First-principles data

* FeCa₂SbO₆ [P4/mmm]: DFT-PBE net spin moment 0.4 μ_B/atom